First-principles data

compound	space group	case	functional	remark	result
Ni2Pt2Al3Si5	Fmm2, orthorhombic	-	DFT (r2SCAN)	-	formation energy referenced to the P4/mmm phases of NiPtAl4 and NiPtSi4 -121.5 meV atom⁻¹
Na2LaYTe3S	Pm, monoclinic	-	hybrid DFT (HSE06)	doubtful: it includes the strain energy of another functional's geometry	formation energy referenced to the P2/m phases of Na2LaYS4 and Na2LaYTe4 35.78 meV atom⁻¹
CrB-type niobium monoboride	-	-	optB88-vdW	doubtful: it includes the strain energy of another functional's geometry	formation energy from the elements -0.7 eV atom⁻¹
(11-20) MgCd4S3Se2 surface	R3m, rhombohedral	d_slab = 8.3 Å	HISS	-	ionisation energy 6.8 eV
In4B4P2SbAs5	I-42m, tetragonal	-	DFT (r2SCAN)	-	density ρ 5.397 g/cm³; mean nearest-neighbour distance 2.304 Å; cell parameter a 5.357 Å; c lattice constant 22.75 Å; average distance from Sb to its 2 nearest neighbors 2.329 Å; average distance from As to its 2 nearest neighbors 2.193 Å
SnTe3	P4/nmm	-	DFT (r2SCAN)	-	volume per atom 32 Å3/atom
LaScAgGa	F-43m	(110) surface, 5.1 Å film	r2SCAN+SOC	-	surface energy σ 0.9 J/m^2
LaCrF6	Fm-3m	(001) surface, 8.4 Å film	DFT (r2SCAN)	-	surface energy σ 0.6 J/m^2
Ba2Pd3AuSn4	P-4m2	neutral Sn vacancy (site 2 of 3), 30-atom cell	hybrid DFT (HSE06)	-	DOS within ~0.4 eV of EF 0.465 states/eV per atom
BaAg2InSe4	I-42m	-	hybrid DFT (HSE06)	doubtful: the average over energy may be far from the value at the Fermi level itself, and can even change the other way	DOS within ~0.4 eV of EF 0.244 states/eV per atom
Zr2MoCu	Fm-3m, cubic	neutral H interstitial (H(i)), 32-atom simulation cell	HSEsol	-	DOS within ~0.4 eV of EF 0.573 states/eV per atom
(110) NbRu3Co2Al4 surface	P4mm, tetragonal	d_slab = 8.5 Å	BEEF-vdW	-	workfunction 4.8 eV
Si10C9Br	P3m1, trigonal	middle one of the dopant pairs	B1WC	-	calculated largest spacing between adjacent energy levels near the Fermi level 0.973 eV; calculated energy gap between occupied and unoccupied states 0.848 eV
(100) Hf4Ru3Ir surface	I4/mmm, tetragonal	d_slab = 11.4 Å	hybrid DFT (HSE06)	-	workfunction 4.5 eV
(100) CaMnFeSi2 surface	I-4m2, tetragonal	d_slab = 3.8 Å	DFT (PBEsol)	doubtful	DOS within ~0.2 eV of EF 0.605 states/eV per atom; spin polarization P close to the Fermi level 8.34 %
Ba2ScTaO6	Amm2, orthorhombic	neutral antisite Sc on the Ba sublattice (Sc(Ba)), relative to the pure elements, supercell of 30 atoms	DFT (r2SCAN)	-	energy of formation 0.9 eV
Nb4B2SnGe	P-6m2	(11-20) surface, 6.5 Å film	r2SCAN+SOC	-	workfunction 4.0 eV
CoNiSi	Pnma	Mo substituting for Co, 25% Mo	DFT (r2SCAN)	-	cell parameter a 5.501 Å; unit-cell edge length b 3.627 Å; c lattice constant 6.893 Å; average bond length at the dopant site (13 nearest neighbors) 2.666 Å; relative change in mean atomic volume 9.513 %
Ba3CaO4	Pm-3m, cubic	-	DFT (r2SCAN)	-	volume per atom 20 Å3/atom
CoSeBr	C2/m, monoclinic	-	rVV10	-	volume per atom 21 Å3/atom
Hf3Ta2NbC6	P-1, triclinic	neutral O interstitial (O(i)), 24-atom simulation cell	r2SCAN+D3(BJ)-ATM	-	DOS within ~0.4 eV of EF 0.246 states/eV per atom
Ca2LaYGa4Si2Ge2	C2/m, monoclinic	-	MACE-MPA-0 (machine-learned potential)	-	G_Hill 39.42 GPa; aggregate Young's modulus Y (VRH) 96.60 GPa; frequency of the highest optical mode at Γ in the computed cell 313.8 cm⁻¹; formation energy referenced to the C2/m phases of Ca2LaYGa4Si4 and Ca2LaYGa4Ge4 -1.605 meV atom⁻¹; Poisson's ratio νH in the Hill approximation 0.225; polycrystalline longitudinal sound velocity 4.771 km s⁻¹
Yb2AgAuIn4	Amm2, orthorhombic	-	DFT (PBEsol)	doubtful: two programs disagree under PBEsol	DOS within ~0.4 eV of EF 3.425 states/eV per atom
TaW2	P63/mmc, hexagonal	-	DFT (r2SCAN)	-	volume per atom 17 Å3/atom
HgGeSe	P3m1, trigonal	-	DFT (PBEsol)	-	DOS within ~0.2 eV of EF 0.244 states/eV per atom; average vF 7.473 10⁵ m/s; G_Hill 12.85 GPa; aggregate Young's modulus Y (VRH) 34.07 GPa; elastic tensor component C11 60.12 GPa; elastic tensor component C12 14.34 GPa
(010) Sc2VC2 surface	C2/c, monoclinic	d_slab = 9.7 Å	DFT (PBEsol)	-	workfunction 2.9 eV
(100) MgNiSn2 surface	Cmmm, orthorhombic	d_slab = 11.5 Å	r2SCAN+rVV10	-	DOS within ~0.2 eV of EF 0.499 states/eV per atom
ScVF6	Fm-3m, cubic	neutral Sc self-interstitial (Sc(i)), 32-atom simulation cell	PBEsol+DMFT	-	long-time d-shell moment in the paramagnet (maximum over sites) 1.972 μB; largest instantaneous d-shell magnetic moment 2.050 μB
HfTaSe2Te2	C2/m, monoclinic	2D slab, 2-layer stack	HSE06+D3(BJ)	-	calculated energy gap 0.0 eV
Fr2AgSbCl6	Fm-3m, cubic	neutral O interstitial (O(i)), 30-atom simulation cell	TM	doubtful: differences from other cells or methods may come from unequal k-meshes, smearings or other settings	maximum site-projected spin moment 1.328 μB
Mo6MnFeAl4C4	Cm, monoclinic	-	DFT (PBEsol)	-	DOS within ~0.4 eV of EF 0.542 states/eV per atom; spin polarization P close to the Fermi level -19.14 %; maximum site-projected spin moment 1.564 μB; formation energy referenced to the P3m1 phases of Mo3MnAl2C2 and Mo3FeAl2C2 4.587 meV atom⁻¹
(11-20) InGa2AlP4 surface	P3m1, trigonal	d_slab = 3.9 Å	HISS	-	calculated minimum direct band gap 3.137 eV